With DFT-HSE06, we obtain for the titanium vanadium oxide Ti2VO6 (P4_2/mnm) a net magnetization of 0.0 Bohr magnetons per atom. Calculations on the bismuth ruthenium oxide BiRu2O5 (P2/m) with r²SCAN+rVV10 (remark: the magnetic order is undecided) yield a net magnetization of 0.0 Bohr magnetons per atom. With r²SCAN+rVV10, we obtain for the lanthanum cobalt antimonide La2CoSb3 (P2_1/m) (remark: the magnetic order is undecided) a net magnetization of 0.3 Bohr magnetons per atom. Calculations on the vanadium tungsten nitride VWN3 (P3m1) with DFT-r2SCAN yield a net magnetization of 0.0 Bohr magnetons per atom.